DFT results

1. TiNb2Mn intermetallic (I4/mmm): r2SCAN color coordinate L* 81, colour parameter a* 1, b* 0.00, chroma C* 1
2. La2Ir2Al intermetallic (Immm): r2SCAN color coordinate L* 73, colour parameter a* 4, b* -3, chroma C* 5
3. Sr3Mg4Ge4 (Immm): r2SCAN color coordinate L* 77, colour parameter a* 1, b* -8, chroma C* 8
4. Y5BiSe5 (C2/m): r2SCAN+rVV10 color coordinate L* 52, colour parameter a* -7, b* -6, chroma C* 9
5. Sc5Ir6Ga intermetallic (Immm): r2SCAN color coordinate L* 77, colour parameter a* 2, b* 17, chroma C* 17
6. Sr2ScAg3Sn4 intermetallic (P-4m2): r2SCAN color coordinate L* 75, colour parameter a* 1, b* 7, chroma C* 7
7. ScNbZn4 intermetallic (F-43m): r2SCAN color coordinate L* 77, colour parameter a* -2, b* 4, chroma C* 5
8. La4Rh3Ga16 intermetallic (P4/mmm): r2SCAN color coordinate L* 82, colour parameter a* -1, b* 2, chroma C* 2